With r2SCAN+rVV10, we obtain for KNa5Bi2 (P4/mmm) (element: Na) an average binding energy of interstitial Na of -0.28 eV per atom, an average open-circuit voltage (OCV) for Na insertion of -0.28 V, a volumetric strain ΔV/V_0 due to filling with Na of 70.7 %, a moles of Na atoms taken up per mole of host formula units of 4 and a ΔE vs. competing phases (Na-filled host) of 100 meV/atom.